- GeIrS (space group #14): DFT (r2SCAN) E(VB) − E(VB−1) 0.48 eV
- Y2PtCu (space group P21/m): DFT (r2SCAN) ħω_p 3.78 eV, rms band velocity at the Fermi level 4.56 ×10⁵ m/s, ρ_0 × λ 16.8 ×10⁻¹⁶ Ω m², ħω_p,min 2.89 eV, largest principal plasma frequency 4.47 eV, product of resistivity and electron mean free path along the most favourable axis 12.8 ×10⁻¹⁶ Ω m²
- K2UTiO6 (space group #225): r²SCAN shifted to the HSE06 gap direct-transition absorption onset at α = 10 × 10⁴ cm⁻¹ 4.11 eV, direct-transition absorption coefficient α(589 nm) 0.00 per μm, photovoltaic efficiency limit of a 0.5 μm film from direct optical transitions 0.1 %
- ordered Ba0.2Sr0.8Te (space group #139): hybrid DFT (HSE06) calculated minimum direct band gap 2.36 eV, calculated E_g^SOC 2.03 eV, calculated minimum vertical band gap in the presence of SOC 2.06 eV